{"formula": "CHOH adsorbed on Mo(321) precovered with 9.0 CO per nm²", "case": "1.11 nm² cell", "xc": "rev-vdW-DF2", "remark": "the layer rearranges into a higher form than its reference, and a lower one may exist; the layer has a lower arrangement that the search missed; the search may have missed a lower arrangement of the layer", "shortest bond from adsorbate C to surface Mo [Å]": 2.11, "shortest bond from adsorbate O to surface Mo [Å]": 2.18, "C-H bond length within the adsorbate [Å]": 1.10, "C-O bond length within the adsorbate [Å]": 1.51, "O-H bond length within the adsorbate [Å]": 0.98}